Q: What does r2SCAN+rVV10 give for tetragonal P42/nmc Hf₀.₅Zr₀.₅O₂ with Ga substituting 6.25% of the cation sites and charge-compensating vacancies on 1.56% of the O sites (clamped to the polar phase's (111) plane at +3% biaxial strain, in its own lowest orientation, one quasi-random Hf15Zr15Ga2O63 cell) (remark: the tetragonal cell is distorted, and is tetragonal only on average)?
A: The Z*(Ga), mean is 3.28 e, the Z*(Hf), mean is 5.16 e, the Z*(Zr), mean is 5.31 e and the Z*(O), mean is -2.60 e.